Calculated properties

crystal	space group	functional	mean Bader atomic volume of calcium [Å^3]	mean Bader atomic volume of indium [Å^3]	mean Bader atomic volume of tin [Å^3]
CaIn6Sn5	Immm	r2SCAN meta-GGA	15.6	27.0	28.9